Calculated properties

When Cl9K3Mn2Sn (#164) is calculated with r²SCAN+U+rVV10, the V/N is 28 Å3/atom.